Q: What does HSE06-D3(BJ) on r²SCAN+rVV10 geometries give for a single CO molecule on a pristine freestanding hexagonal SiO2 bilayer (in its well within the opening)?
A: The calculated HOMO–LUMO gap at the Γ point in a periodic sheet of 84 atoms is 6.76 eV.

Task: estimate the HSE06-D3(BJ) on r²SCAN+rVV10 geometries result for one HCl molecule on free-standing monolayer h-BN with a ten-atom hole (two fused rings) whose 8 rim atoms each carry one H (the relaxed defect's two sides differ, and one is called the upper, in its physisorption well on the upper side).
Answer: calculated HOMO–LUMO gap at the Γ point in a periodic sheet of 94 atoms 5.67 eV

Q: What does HSE06-D3(BJ) on r²SCAN+rVV10 geometries give for one H2O molecule on free-standing pristine monolayer 1H-MoS2 (in its physisorption well)?
A: The calculated HOMO–LUMO gap at the Γ point in a periodic sheet of 81 atoms is 2.17 eV.

Task: estimate the r²SCAN+rVV10 result for one Ne atom on free-standing monolayer 1H-MoS2 with one Mo vacancy (at the transition state for passing through).
Answer: calculated HOMO–LUMO gap at the Γ point in a periodic sheet of 80 atoms 0.42 eV